Cu2 In4 Ni1 in R3̄m, +2% biaxial strain in the (0001) plane by GGA-PBEsol (remark: doubtful) → energy relative to the unstrained cell 4.131 meV/atom